{"formula": "amorphous phase of InGaZnO₄ (3 K/ps quench)", "case": "In atom (bonded to 4 O; to 5 O without the defect; 2.21 Å from the defect) at an O vacancy (charge +2; the missing O was bonded to 1 In, 1 Ga and 2 Zn; nearest metals Zn at 2.1 Å, In at 2.2 Å, Zn at 2.3 Å, Ga at 2.6 Å and Ga at 3.6 Å)", "xc": "r²SCAN", "remark": "such values missed their lab check, which had only other elements; a learned potential made the glass; includes a lasting rearrangement of the glass; the sign means little, as η is near 1", "quadrupole coupling constant C_Q of ¹¹⁵In [MHz]": 202, "asymmetry parameter of the nuclear quadrupole interaction": 0.96}
{"formula": "amorphous phase of In-Ga-Zn-O with 4:2:3 cation stoichiometry", "case": "In atom (bonded to 4 O; to 5 O without the defect; 2.43 Å from the defect) at an O vacancy (charge +2; the missing O was bonded to 2 In, 1 Ga and 1 Zn; nearest metals Ga at 2.1 Å, In at 2.4 Å, In at 2.5 Å, Zn at 2.7 Å and In at 3.0 Å)", "xc": "r²SCAN", "remark": "such values missed their lab check, which had only other elements; a learned potential made the glass", "quadrupole coupling constant C_Q of ¹¹⁵In [MHz]": -173, "asymmetry parameter of the nuclear quadrupole interaction": 0.80}
{"formula": "amorphous phase of In-Ga-Zn-O with 10:1:1 cation stoichiometry", "case": "In atom (with a share of the trapped electrons; neighbours O at 2.14, 2.18, 2.39 and 2.49 Å; nearest metal In at 3.20 Å; 1.79 Å from the defect) at an O vacancy (charge 0; the missing O was bonded to 3 In; nearest metals In at 1.8 Å, In at 1.8 Å, In at 3.0 Å, In at 3.2 Å and In at 3.5 Å)", "xc": "HSE06 on r2SCAN geometries", "remark": "such values missed their lab check, which had only other elements; a learned potential made the glass; the sign means little, as η is near 1", "quadrupole coupling constant C_Q of ¹¹⁵In [MHz]": -254, "asymmetry parameter of the nuclear quadrupole interaction": 0.96}
{"formula": "amorphous phase of In-Ga-Zn-O with 3:1:2 cation stoichiometry", "case": "In atom (bonded to 5 O at 2.06 to 2.22 Å), quenched sample no. 3, free of defects", "xc": "LAK on r2SCAN geometries", "remark": "such values missed their lab check, which had only other elements; a learned potential made the glass", "quadrupole coupling constant C_Q of ¹¹⁵In [MHz]": 198}